[r2SCAN] PdMgY2O5 (P21, No. 4): magnetic moment per atom = 0.00 μB/atom
[r2SCAN] Y2Sc3Ni3 (P4/mmm): mass density = 5.07 g/cm^3, energy above the convex hull of competing phases = 48 meV atom⁻¹, cohesive energy Ec = 4.59 eV per atom, density of states at the Fermi energy = 1.06 per eV per atom
[r2SCAN] Mn3Y2Si(0001) surface (R-3m, No. 166): surface energy per unit area = 1.26 J m-2
[r2SCAN] GeReO4 (Cmmm): bulk elastic modulus = 255 GPa